Calculated properties

Q: What does r2SCAN meta-GGA give for an O atom (bonded to 2 In and 1 Ga; 3.83 Å from the defect) at interstitial H (charge +1; as a hydroxyl; nearest metals Zn at 2.4 Å, Zn at 2.4 Å, Zn at 2.7 Å, In at 2.8 Å and Ga at 2.9 Å) in low-density a-InGaZnO4 model with ρ = 5.24 g·cm⁻³ (remark: such values missed their lab check; a learned potential made the glass; includes a lasting rearrangement of the glass)?
A: The ¹⁷O NMR quadrupolar coupling parameter C_Q is 4.37 MHz and the EFG tensor asymmetry is 0.38.